{"formula": "MgHg3Te4", "sg": "Pmn21", "case": "neutral Te vacancy (site 2 of 3), 32-atom cell", "xc": "evGW0@PBEsol", "calculated widest band gap in the vicinity of the Fermi level [eV]": 1.079, "calculated electronic gap between occupied and empty levels [eV]": 1.079}
{"formula": "Pt11In5", "sg": "P2/m", "case": "V_Pt (q = 0) (site 6 of 7), supercell size: 32 atoms", "xc": "r²SCAN", "mean density of states in a window of roughly ±0.4 eV centred on E_F [states/eV per atom]": 0.416}
{"formula": "Ag3SO4F", "sg": "P-43m", "case": "Na_Ag, substitution level 1/12", "xc": "optB88-vdW", "remark": "doubtful: it includes the strain energy of another functional's geometry", "ΔE_sub [eV]": -3.5}
{"formula": "MnHfF6", "sg": "Fm-3m", "case": "Mn_Hf (q = 0), supercell size: 32 atoms", "xc": "HSE06", "calculated electronic gap between occupied and empty levels [eV]": 1.962, "total spin moment per cell [μB]": 23, "largest on-site spin moment [μB]": 4.479}
{"formula": "Na9TaV2Te12", "sg": "P3m1", "xc": "PET-MAD-S 1.6 (machine-learned potential)", "remark": "doubtful: the cell and its end members may not have kept one structure", "ΔE_mix vs. I-43m Na3VTe4 and I-43m Na3TaTe4 [meV/atom]": 0.424}
{"formula": "Nb5Si3", "sg": "Fmmm", "case": "Li_Si (site 2 of 3), substitution level 1/12", "xc": "HSE06", "mean density of states in a window of roughly ±0.4 eV centred on E_F [states/eV per atom]": 0.262}
{"formula": "SiAsS", "sg": "P-1", "case": "two-dimensional crystal, number of layers: 2", "xc": "LDA", "VBM depth below vacuum [eV]": 5.6}
{"formula": "WRh2Cu", "case": "slab cut parallel to the (100) plane, thickness ≈ 8 Å, indexed as {110} in the underlying tetragonal cell, Co substituted for the outermost Cu", "xc": "HSE06", "calculated band-gap energy [eV]": 0.0}
{"formula": "RaCd2P2", "sg": "P-3m1", "case": "(11-20)-oriented surface, 8.8 Å thin film", "xc": "r²SCAN", "surface energy per unit area [J/m²]": 0.6}
{"formula": "NbWCr2", "sg": "P4/mmm", "case": "Mo_W, substitution level 1/8", "xc": "r²SCAN", "ΔE_sub [eV]": 0.1}
{"formula": "CaBi2O4", "sg": "C2/m", "case": "(001)-oriented surface, 6.1 Å thin film", "xc": "r²SCAN+rVV10", "EA [eV]": 3.1}
{"formula": "Y5SnSe4", "sg": "I4/m", "case": "(100)-oriented surface, 9.2 Å thin film", "xc": "HSE06", "remark": "doubtful: it includes the strain energy of another functional's geometry", "surface energy per unit area [J/m²]": 0.7}
{"formula": "Sn2Sb2Se5", "sg": "P-3m1", "case": "Si_Sb, substitution level 1/8", "xc": "rVV10", "calculated electronic gap between occupied and empty levels [eV]": 0.000}
{"formula": "CsAuSe3", "sg": "C2/c", "case": "(001)-oriented surface, 14.1 Å thin film", "xc": "HISS+SOC", "EA [eV]": 3.0}
{"formula": "Mo3VS6Se2", "sg": "P-6m2", "case": "neutral Mo-on-S antisite (site 2 of 3), 36-atom cell, from the pure elements", "xc": "rVV10", "formation energy E_f [eV]": 5.0}
{"formula": "HfTiSnS6", "sg": "R3", "case": "two-dimensional crystal, 1 monolayer", "xc": "HSE06+BSE", "binding energy of the lowest Q = 0 exciton [eV]": 0.562, "E_X (lowest bright state) [eV]": 1.189}